First-principles data

Q: What does r2SCAN+rVV10 give for HgAlS2 (mercury aluminum sulfide) [Pbam]?
A: The volume is 23.2 Å³/atom.

Task: estimate the DD-r2SCANH with spin-orbit coupling result for Cs2HgI2F2 [I4/mmm].
Answer: calculated band gap 4.00 eV